Within r2SCAN+rVV10, trigonal GaSi$_{2}$Se (#156) is found to have a heat of formation of -0.34 eV/atom.
Within r2SCAN meta-GGA, tetragonal Li$_{2}$PtIn (#129) is found to have a heat of formation of -0.56 eV/atom.
Within r2SCAN+U, Zn10Ni3O16 (Cmce) is found to have a heat of formation of -1.34 eV/atom.
rhombohedral Rb$_{7}$Pb$_{7}$O$_{9}$(BO$_{3}$) (#146) was studied in r2SCAN meta-GGA, where its heat of formation equals -1.49 eV/atom.